zinc-blende BP (F-43m), interstitial Ta, charge +1, no free-carrier scattering, 1e20 defects/cm³ | PBEsol (partly with r2SCAN force constants) + T-matrix and Boltzmann transport (remark: the same calculation in r2SCAN missed its lab check on dopants that give free carriers; from a small supercell, whose images affect the defect strongly) | mean phonon-defect scattering rate at 1.5 THz (force-constant perturbation only) 1.0 ns⁻¹ | mean phonon-defect scattering rate at 2 THz (force-constant perturbation only) 3.8 ns⁻¹ | mean phonon-defect scattering rate at 3 THz (force-constant perturbation only) 33 ns⁻¹ | mean phonon-defect scattering rate at 4 THz (force-constant perturbation only) 150 ns⁻¹ | mean phonon-defect scattering rate at 6 THz (force-constant perturbation only) 180 ns⁻¹ | mean phonon-defect scattering rate at 8 THz (force-constant perturbation only) 200 ns⁻¹